First-principles data

HfMoGa6 [Cmmm] by r²SCAN → mass density 9.14 g cm⁻³, energy relative to competing phases 50 meV atom⁻¹, E_coh 3.88 eV per atom, total density of states (TDOS) at EF 0.25 per eV per atom
V6WRu [I4/mmm] by r²SCAN → mass density 9.09 g cm⁻³, energy relative to competing phases 18 meV atom⁻¹, E_coh 5.48 eV per atom, total density of states (TDOS) at EF 0.78 per eV per atom
LiSr2Mg2GaN4 [P2_1/m] by r²SCAN → mass density 4.31 g cm⁻³, energy relative to competing phases 3 meV atom⁻¹, E_coh 3.87 eV per atom
TaRu3 [Pm-3m] by r²SCAN → mass density 13.85 g cm⁻³, energy relative to competing phases 65 meV atom⁻¹, E_coh 6.91 eV per atom, total density of states (TDOS) at EF 1.02 per eV per atom
V6CrIr [I4/mmm] by r²SCAN → mass density 8.75 g cm⁻³, energy relative to competing phases 29 meV atom⁻¹, E_coh 5.10 eV per atom, total density of states (TDOS) at EF 0.59 per eV per atom
BaAuI [Pnma] by r2SCAN+rVV10 → mass density 7.29 g cm⁻³, E_coh 3.82 eV per atom
Sr7HgTa32O88 [C2] by r²SCAN → mass density 7.91 g cm⁻³, energy relative to competing phases 4 meV atom⁻¹, E_coh 7.20 eV per atom
Y2BeC2 [I4/mmm] by r2SCAN+rVV10 → mass density 4.57 g cm⁻³, energy relative to competing phases 4 meV atom⁻¹, E_coh 6.01 eV per atom, total density of states (TDOS) at EF 0.17 per eV per atom
Hf5Re3Hg3 [I4mm] by r²SCAN → mass density 16.11 g cm⁻³, E_coh 5.36 eV per atom, total density of states (TDOS) at EF 0.414 per eV per atom
Ti9VB2Sb6 [P312] by PBEsol → mass density 7.06 g cm⁻³, energy relative to competing phases 30 meV atom⁻¹, total density of states (TDOS) at EF 0.51 per eV per atom
LiBi6Zr6S19Cl5 [Pmn2_1], NSP calculation by r2SCAN+rVV10 → mass density 4.73 g cm⁻³, E_coh 4.44 eV per atom
AgFe2F7 [P-1] by r²SCAN → mass density 3.98 g cm⁻³, energy relative to competing phases 35 meV atom⁻¹, E_coh 4.14 eV per atom
MoAl3 [Immm] by r²SCAN → mass density 4.91 g cm⁻³, energy relative to competing phases 44 meV atom⁻¹, E_coh 4.41 eV per atom, total density of states (TDOS) at EF 0.33 per eV per atom
La2Pd12Au5 [R-3m] by r²SCAN → mass density 12.42 g cm⁻³, energy relative to competing phases 46 meV atom⁻¹, E_coh 4.30 eV per atom, total density of states (TDOS) at EF 0.49 per eV per atom
Sr2PdO3 [Pmm2] by r2SCAN+rVV10 → mass density 6.07 g cm⁻³, energy relative to competing phases 47 meV atom⁻¹, E_coh 5.11 eV per atom; vs observed: Sr2PdO3 (Immm): density 6.06 g/cm³ (X-ray density, X-ray powder diffraction)
RhCuZn2Sb2 [I-42d] by r2SCAN+rVV10 → mass density 8.20 g cm⁻³, E_coh 3.37 eV per atom, total density of states (TDOS) at EF 0.376 per eV per atom
La3Sb3N [C2/m] by r2SCAN+rVV10 → mass density 6.49 g cm⁻³, energy relative to competing phases 43 meV atom⁻¹, E_coh 5.02 eV per atom, total density of states (TDOS) at EF 0.29 per eV per atom
La2Y68Th3Mo11O144 [P1] by r²SCAN → mass density 5.52 g cm⁻³, E_coh 6.99 eV per atom
CuGa3O6 [Cm] by r2SCAN+U → mass density 5.87 g cm⁻³, energy relative to competing phases 61 meV atom⁻¹
La3Ag3Sb4 [I-43d] by r2SCAN+rVV10 → mass density 7.72 g cm⁻³, energy relative to competing phases 46 meV atom⁻¹, E_coh 4.23 eV per atom
Gd2Ti2O7 [Fd-3m] by r²SCAN → mass density 6.58 g cm⁻³, energy relative to competing phases -7 meV atom⁻¹, E_coh 6.98 eV per atom; vs observed: density 6660 kg/m³
GeIrO4 [Pmma] by r²SCAN → mass density 9.06 g cm⁻³, energy relative to competing phases 49 meV atom⁻¹, E_coh 5.06 eV per atom, total density of states (TDOS) at EF 0.24 per eV per atom
Na7Li [Fm-3m] by r²SCAN → mass density 0.98 g cm⁻³, energy relative to competing phases 17 meV atom⁻¹, E_coh 1.12 eV per atom, total density of states (TDOS) at EF 0.46 per eV per atom
Ta [I-43m] by r²SCAN → mass density 16.25 g cm⁻³, E_coh 7.87 eV per atom, total density of states (TDOS) at EF 0.492 per eV per atom; vs observed: Ta (Im-3m): density 16.7 g/cm³; Ta (bcc, Im-3m): cohesive energy 8.1 eV per atom